Formula; Symmetry; System; Method; Remark; Result
Pb2ZrTiO6 (lead zirconate titanate 50/50); No. 160; Ga incorporated on the Ti sublattice, under the most favourable growth conditions for the dopant, Δμ_Ga = -3.57 eV and Δμ_Ti = -8.05 eV relative to the elemental phases; r2SCAN with HSE06 band edges; not checked against measurements; "formation energy with Fermi level at valence band top (charge +1) 1.55 eV; formation energy with Fermi level at valence band top (charge 0) 1.62 eV"
rutile GeO2; P42/mnm; interstitial Au, in the growth that favours it most, with chemical potentials relative to the elements of 0 eV for Au; r2SCAN with HSE06 band edges + a hydrogenic model with r2SCAN's band mass; "a lower state may be missing; not converged with the cell's size; not checked against measurements"; formation energy with Fermi level at valence band top (charge 0) 9.97 eV
ordered Mg0.5Zn0.5O; No. 26; F incorporated on the O sublattice, ordered alloy, Wyckoff position 2a, neighbors: 2 Mg + 2 Zn, mean distance 1.98 Å, optimal growth conditions for incorporation on this site, element-referenced chemical potentials F: -4.43 eV, O: -3.28 eV; r2SCAN with HSE06 band edges + a hydrogenic model with r2SCAN's band mass; "the host itself is unstable; the chemical potentials are unsure; not checked against measurements"; formation energy with Fermi level at valence band top (charge 0) 1.57 eV
ordered In0.25Al0.75P; No. 215; Ti incorporated on the Al sublattice, atomically ordered alloy, growth limit most favourable to defect formation, titanium and aluminum chemical potentials of -2.63 and -1.47 eV, respectively, measured from the elements; r2SCAN with HSE06 band edges; not checked against measurements; "formation energy with Fermi level at valence band top (charge +1) 0.68 eV; formation energy with Fermi level at valence band top (charge 0) 1.83 eV; formation energy with Fermi level at valence band top (charge -1) 3.90 eV; formation energy with Fermi level in mid gap 1.83 eV"
zinc-blende ZnS; -; C incorporated on the S sublattice, under the most favourable growth conditions for the dopant, Δμ_C = 0 eV and Δμ_S = -1.97 eV relative to the elemental phases; r2SCAN with HSE06 band edges; not checked against measurements; "formation energy with Fermi level at valence band top (charge +3) 3.17 eV; formation energy with Fermi level at valence band top (charge +2) 3.49 eV; formation energy with Fermi level at valence band top (charge 0) 4.42 eV; formation energy with Fermi level at valence band top (charge -1) 5.46 eV; formation energy with Fermi level at valence band top (charge -2) 7.47 eV; formation energy with Fermi level in mid gap 3.77 eV"
cubic scandium(III) oxide; No. 206; Pt incorporated on the Sc sublattice, Wyckoff position 24d, 6-fold coordinated by O, mean distance 2.12 Å, chemical potentials at the lowest formation energy: Δμ(Pt) = 0 eV, Δμ(Sc) = -8.01 eV (referenced to the elements); r2SCAN with HSE06 band edges; not checked against measurements; "formation energy with Fermi level at valence band top (charge +3) -2.41 eV; formation energy with Fermi level at valence band top (charge +2) -2.11 eV; formation energy with Fermi level at valence band top (charge +1) -1.11 eV; formation energy with Fermi level at valence band top (charge 0) 1.59 eV; formation energy with Fermi level at valence band top (charge -1) 4.52 eV; formation energy with Fermi level at valence band top (charge -2) 8.74 eV"
cristobalite-like GeSe2; I-42d; Bi on Ge's site, in the growth that favours it most, with chemical potentials relative to the elements of -1.09 eV for Bi and -0.9 eV for Ge; r2SCAN+rVV10 with HSE06 band edges; "not converged with the cell's size; not checked against measurements"; "formation energy with Fermi level at valence band top (charge +1) 0.86 eV; formation energy with Fermi level at valence band top (charge 0) 1.50 eV; formation energy with Fermi level at valence band top (charge -1) 2.35 eV; formation energy with Fermi level in mid gap 1.16 eV"
Al7BN8; Cm; C on Al's site, an ordered alloy, on the 4b site with 4 N neighbours at a mean 1.90 Å, with the pure elements as reservoirs; hybrid DFT (HSE06); not checked against measurements; formation energy with Fermi level at valence band top (charge -3) 18.65 eV
β-gallia; No. 12; Sr incorporated on the Ga sublattice, 4i Wyckoff site, 6 O neighbours, mean distance 2.00 Å, chemical potentials set to the elemental phases; hybrid DFT (HSE06); not checked against measurements; formation energy with Fermi level at valence band top (charge +1) 1.76 eV
GaP (gallium(III) phosphide); -; Mo at an interstitial site, under the most favourable growth conditions for the dopant, Δμ_Mo = -0.47 eV relative to the elemental phase; r2SCAN with HSE06 band edges; "a lower state may be missing; an unsure finite-size correction; not checked against measurements"; formation energy with Fermi level at valence band top (charge +3) 2.77 eV
ordered Mg0.75Cd0.25Te; No. 215; Ag at an interstitial site, ordered alloy, under the most favorable growth conditions for the defect, Δμ_Ag = 0 eV relative to the elemental phase; r2SCAN+rVV10 with HSE06 band edges; "a lower state may be missing; the guest may have taken a host atom's site; not checked against measurements"; formation energy with Fermi level at valence band top (charge -1) 4.34 eV
ordered Mg0.5Zn0.5Se; No. 115; vanadium incorporated on the Mg sublattice, atomically ordered alloy, growth limit most favourable to defect formation, vanadium and magnesium chemical potentials of -1.16 and -1.95 eV, respectively, measured from the elements; r2SCAN+rVV10 with HSE06 band edges; "the defect may not keep this charge in a larger cell; an unsure finite-size correction; not checked against measurements"; formation energy with Fermi level at valence band top (charge +3) -0.34 eV